formula; symmetry; case; functional; lowest ω_opt(Γ) (< 0 if imaginary) [cm⁻¹]
alpha-CdSO4; Pmn21; -; PET-OMAD-S (machine-learned potential); 64.17
AlGaIn2Se6; P-6m2, hexagonal; -; MACE-MPA-0+D3(BJ) (machine-learned potential); -75.61
OsTaLi2S6; R3, rhombohedral; -; MACE-MPA-0 (machine-learned potential); 51.90
BiLi3; P63/mmc, hexagonal; +1.6% uniaxial strain along [11-20]; DFT (PBEsol); 37.07
Ga5P4As; R3m; -; DFT (PBE); 51.16
TaYMg2O6; P4/mmm, tetragonal; -; SevenNet-l3i5 (machine-learned potential); -321.8
Sn2PbBaS6; P4/mmm, tetragonal; -; SevenNet-l3i5 (machine-learned potential); -95.06
NiAs-type MnSe; P63/mmc; -0.5% uniaxial strain along [1-100]; DFT (PBE); 80.75
RbCd2AsS; I-4m2; -; PET-MAD-S 1.6 (machine-learned potential); 32.77
MoP; P-6m2; +2% biaxial strain in the (10-10) plane; DFT (PBE); 369.3
B2 AlCo; -; +3% uniaxial strain along [111]; EAM (force field); 317.2
ReZnPb2O6; Fm-3m, cubic; -; SevenNet-l3i5 (machine-learned potential); -122.7
AlAuHf; F-43m, cubic; -; r2SCAN meta-GGA; 163.2
Sn2ZnCdO6; R3, rhombohedral; -; SevenNet-0 (machine-learned potential); 98.35
Nb2AlLiO6; Pmm2, orthorhombic; -; MACE-MPA-0 (machine-learned potential); -145.3
PTaBr8; P2/m, monoclinic; -; PBE+D3(BJ); -85.32